DFT results

compound & case & method & remark & average Si-O bond length to the surface before the kick [angstrom] & mean internal Si-O bond length of the group before the kick [angstrom] & mean internal O-H bond length of the group before the kick [angstrom] & group Bader charge q_Bader before recoil [e] & Bader charge on the kicked Si atom before the kick [e] & mean partial charge from Bader analysis on the oxygen attached to it before momentum transfer [e] \\
\hline
amorphous SiO2 with 2.1 OSiMe3 and 2.1 OH per nm² & recoil ejection of Si(OH)2 from the surface, kick along the outward normal to the group Si(OH)2 as a whole, which has 2 Si-O bonds to the surface and whose Si lies 4.83 Å below the highest atom, 1.45 nm² cell at 0 K & r2SCAN meta-GGA & a learned potential made the glass & 1.63 & 1.60 & 0.97 & 1.60 & 3.22 & -1.62 \\